First-principles data

amorphous SiO2 surface with 4.1 OH groups per nm², band of the symmetric Si-O stretch of O bonded to C and Si (mixed with the Si-C stretch of CH2 bonded to C and Si; one mode per cell) at the reacting site after the step O-H* + Si(nPr)(OMe)3 → O-Si(nPr)(OMe)2* + MeOH, 1.5 nm² cell
functional: r²SCAN+rVV10
remark: not checked against measurements; one small patch, and a learned potential made the glass; the product may have lower forms
infrared band strength per cell for out-of-plane polarisation: 56 km/mol

clean 2×1-reconstructed Si(001) surface, band of the O-H stretch of OH bonded to Ge (one mode per cell) at the reacting site after the step H2O(g) → OH* + H* (at neighbouring atoms of two dimers in one row (bare Ge and bare Ge)), 2.4 nm² cell
functional: DFT-PBEsol
remark: not checked against measurements; the product may have lower forms
infrared band strength per cell for out-of-plane polarisation: 3.3 km/mol